DFT results

- GaAlB2P4 (No. 6), -2.4% equibiaxial strain in (100): HSE06 longest distance from P to its first shell of neighbours 2.315 Å, strain normal to the (100) plane 1.092 %
- IrSbP (P21/c), -3% biaxial strain in the (001) plane: r²SCAN longest distance from P to its first shell of neighbours 2.506 Å, strain normal to the (001) plane 1.710 %
- Cd2SnPbGe2P2As2 (P1), -1.6% biaxial strain in the (100) plane: r²SCAN longest distance from P to its first shell of neighbours 2.699 Å, strain normal to the (100) plane 1.189 %
- WP2 (C2/m), +3% uniaxial strain along [100]: r²SCAN longest distance from P to its first shell of neighbours 2.784 Å, mean transverse strain -0.561 %
- MoP2 (No. 12), at 3 GPa: r²SCAN longest distance from P to its first shell of neighbours 2.732 Å, change in volume -1.568 %
- ordered NbAs0.25P0.75 (No. 25), -1.5% equibiaxial strain in (001): r²SCAN longest distance from P to its first shell of neighbours 2.537 Å, strain normal to the (001) plane 1.445 %
- MoPAs (No. 36): r²SCAN longest distance from P to its first shell of neighbours 2.493 Å
- Ti4PAsBiSb (No. 10), +3% equibiaxial strain in (001): r²SCAN longest distance from P to its first shell of neighbours 2.465 Å, strain normal to the (001) plane -2.736 %